| formula | symmetry | functional | calculated largest gap near EF [eV] | calculated energy gap between occupied and unoccupied states [eV] |
|---|---|---|---|---|
| ordered Cd0.75Hg0.25Se0.25Te0.75 | R3m | DFT-PBEsol | 0.371 | 0.371 |